formula; space group; case; method; remark; result
amorphous Ga-Zn-O with Ga:Zn = 1:1; -; "O atom (bonded to 2 Ga and 1 Zn; 3.16 Å from the defect) at interstitial H (charge +1; as a hydroxyl; nearest metals Ga at 2.4 Å, Zn at 2.4 Å, Ga at 2.7 Å, Ga at 2.7 Å and Zn at 2.9 Å)"; r²SCAN; "not checked against measurements; a learned potential made the glass; includes a lasting rearrangement of the glass; without the cell's charged background, about 0.2 eV higher per unit of positive charge; with the core hole its sign may differ"; "O 1s binding energy shift without final-state effects, relative to the O average in the defect-free film 0.25 eV; change in the atom's initial-state O 1s binding energy on introducing the defect 0.07 eV"
Te-doped AlSb (F-43m, 5.4×10²⁰ cm⁻³, 3.12% of Sb sites substituted); -; periodic impurity array (q = 0), undoped r2SCAN+rVV10 latt. params., w/o SOC; TASK on r2SCAN geometries; the same calculation in HSE06 missed its lab check; theoretical band-gap change ΔEg for jellium electron doping of the pure host to the same carrier concentration -0.038 eV
Ge dangling bond with two Ge back bonds and one O back bond near the Ge(001)/Al2O3 interface after Cl addition; -; interface 2 (lower Ge(001) face in contact with Al2O3), 0.2 Å into the Ge; TASK; "one site in one model; shallow levels aren't counted; a lower structure may be missing"; most stable charge state over the full Ge bandgap 0.00 e
hexagonal lanthana; -; substitutional Ni on the La site (NiLa), charge -1, spin 1, about C3v symmetry, nucleus: La with 7 O at 2.35 to 2.82 Å, 5.38 Å from the atom with the most spin; HSE; "hardly checked against measurements for such a metal; the isotropic part lacks core polarization"; "¹³⁹La isotropic hyperfine coupling constant 0.69 MHz; ¹³⁹La dipolar hyperfine term A_dip (A∥ = A_iso + 2A_dip) 0.37 MHz"
amorphous In-Ga-O with In:Ga = 3:1; -; "O atom (of a hydroxyl; neighbours Ga at 2.04 Å (which has 5 O), In at 2.17 Å (5 O), In at 2.49 Å (5 O); H at 1.002 Å; 1.0 Å from the defect) at an O vacancy holding two H (charge +2; as one H on metal and a hydroxyl; the missing O was bonded to 3 In and 1 Ga; nearest metals Ga at 2.0 Å, In at 2.1 Å, In at 2.2 Å, In at 2.4 Å and In at 3.6 Å)"; r²SCAN; "such values missed their lab check; a learned potential made the glass"; "¹⁷O QCC (C_Q) -4.41 MHz; η (EFG) 0.77"
AlSb (aluminum antimonide); -; substitutional Er on the Al site (ErAl), chemical potentials referenced to the elemental phases; r2SCAN+rVV10 with HSE06 band edges; "the guest's 4f shell is frozen; not checked against measurements"; "formation energy with the Fermi level at midgap -0.16 eV; most stable charge state with the Fermi level at midgap 0.00 e"
amorphous In-Zn oxide (In:Zn = 1:1); -; "Zn atom (neighbours O at 1.93, 1.94 and 1.97 Å; H at 1.67 Å; nearest metal Zn at 2.72 Å; 1.67 Å from the defect) at an O vacancy holding two H (charge 0; as two H on metals; the missing O was bonded to 3 In; nearest metals In at 1.9 Å, In at 2.3 Å, In at 2.4 Å, Zn at 3.2 Å and Zn at 3.3 Å)"; HSE06 on r2SCAN geometries; "such values missed their lab check; a learned potential made the glass; includes a lasting rearrangement of the glass"; "C_Q(⁶⁷Zn) -10.1 MHz; η (EFG) 0.58"
MoSi2 (molybdenum disilicide); No. 139; La diffusing by the vacancy mechanism, Si-site substitutional–vacancy pair, vacancy also on the Si site; RPBE on r2SCAN geometries; "not checked against measurements; may not be converged with the cell's size"; impurity–vacancy binding energy (positive if attractive) 2.24 eV
gaseous SiMe3Cl; -; name: chlorotrimethylsilane; binary-encounter-Bethe (BEB) theory on G0W0 levels//ωB97X-D3(BJ); not checked against measurements; "Maxwellian EII rate coefficient at kT_e = 2 eV 2.7e-16 m³/s; Maxwellian EII rate coefficient at kT_e = 3 eV 2.7e-15 m³/s; Maxwellian EII rate coefficient at kT_e = 5 eV 2e-14 m³/s; Maxwellian EII rate coefficient at kT_e = 10 eV 1.1e-13 m³/s"
layered hexagonal (held flat) AlN with Ga on 8.33% of the cation sites and La on 8.33% of the cation sites; -; stress-free, one quasi-random Al40Ga4La4N48 cell; LDA; not checked against measurements; total energy relative to the wurtzite structure 261.0 meV per formula unit
non-crystalline SiOₓ of composition x = 1.5 (Si44O66 cell); -; reaction Si-Si + H2 → Si-H + H-Si of one molecule with one Si-Si bond, single reaction site chosen for low ETS, 2.36 Å bond, first shell of attacked Si: 2 O and 2 Si, of leaving Si: 2 O and 2 Si, θ at the leaving atom = 97°, 115° and 117° relative to the bond; r2SCAN on r2SCAN+rVV10 geometries; "the same calculation in r2SCAN+rVV10 missed its lab check on reaction energies; the glass is a bond-switching model"; E(product) − E(empty glass) − E(free molecule) 0.64 eV
O2 adsorbed on Rh(111) precovered with 1.3 hfac per nm²; -; 1.57 nm² cell, hfac: hexafluoroacetylacetonate; r2SCAN+rVV10//rev-vdW-DF2; "the same calculation in rev-vdW-DF2 missed its lab check on clean surfaces; an adsorbed state may be short-lived; the slab's lower magnetic state isn't used; the clean surface's cell may differ in width"; adsorption energy difference from the bare surface (positive if weaker) -0.01 eV